Computed values

- Ti₃N₄ in C2/m, #12: DFT (r2SCAN) electron effective mass 0.64 m₀
- TaLuN₂O in Pmc2₁, #26: r2SCAN+rVV10 harmonic mean of the directional hole effective masses 0.662 m₀
- GaAl2N3 in Imm2, +0.75% uniaxial strain along [001]: DFT (r2SCAN) maximum first-shell bond length around gallium 1.963 Å, avg. transverse strain εT -0.262 %
- Al₃NiPtRh in P3m1, #156, -1.5% biaxial strain in the (0001) plane: BEEF-vdW volume 13.4 Å3/atom
- SnTiCaO₅ in C2/c, #15: B3PW91 theoretical bandgap energy 4.14 eV
- TlGeSbCl₆ in P312, #149: DFT (PBEsol) electron effective mass 0.52 m₀
- ordered Cd₀.₃₇₅Zn₀.₆₂₅S in P3m1, #156: r2SCAN+D3(BJ)+SOC (remark: doubtful: it includes the strain energy of another functional's geometry) ΔHf -0.93 eV/atom
- Al₂Ga₃P₃Sb₂ in R3m, #160: AM05 (remark: doubtful: it includes the strain energy of another functional's geometry) ΔHf -0.24 eV/atom
- Bi₂HgInAs₂ in Pm, #6: SOGGA theoretical bandgap energy 0.00 eV
- AuLa₂LiO₂Se₂ in P4̄m2, #115: DFT (PBEsol) volume 18.6 Å3/atom
- CdRuSrH₆ in R3m, #160: hybrid DFT (HSE06) theoretical minimum direct band gap 3.686 eV
- NbNiAs in P-62m: DFT (r2SCAN) ρph(300 K) in the ab plane 80.81 uOhm cm, phonon contribution to the c-axis resistivity at room temperature 48.43 uOhm cm, λep 0.570, 300 K electron mean free path 3.034 nm
- Sc3AlN4 in Cmmm: DFT (PBEsol) theoretical bandgap energy 0.18 eV
- CoFe₅ in Cmmm, #65: PET-OMat-S (machine-learned potential) wavenumber of the lowest-lying optical phonon at the Brillouin zone centre (negative if imaginary) 168.4 cm⁻¹
- ordered ZnS₀.₇₅Te₀.₂₅ in Amm2, #38: HISS theoretical bandgap energy 2.11 eV
- ordered W₀.₅Mo₀.₅Si in Imm2, #44: DFT (r2SCAN) volume 14.8 Å3/atom